DFT results

At the HSE06-D3(BJ)//r²SCAN+rVV10 with a ωB97M-V cluster correction level, the reaction Si-H* + ZrCl4 → Si-Cl* + ZrHCl3 (ligand's swap with surface hydrogen) on Si(100)-(2×1):H (one H per dimer atom) (computational cell spanning 1.18 nm^2) (remark: not checked against measurements) shows an adsorption energy before reaction (negative if bound) of -0.62 eV, a reaction energy (from the separated reactants to the separated products) of 1.09 eV, a reaction energy (from the separated reactants to the adsorbed products, before desorption) of 0.22 eV and a desorption energy of the gaseous product of 0.87 eV.
At the HSE06-D3(BJ)//r²SCAN+rVV10 with a ωB97M-V cluster correction level, the reaction O-H* + SiMe(OMe)3 → O-SiMe(OMe)2* + MeOH (first ligand exchange) on amorphous SiO$_{2}$ with 4.1 × 10¹⁴ OH groups/cm² (computational cell spanning 1.45 nm^2) (remark: not checked against measurements; one patch of a glass that a learned potential made) shows an adsorption energy before reaction (negative if bound) of -1.33 eV, a reaction energy (from the separated reactants to the separated products) of -0.89 eV, a reaction energy (from the separated reactants to the adsorbed products, before desorption) of -1.26 eV and a desorption energy of the gaseous product of 0.37 eV.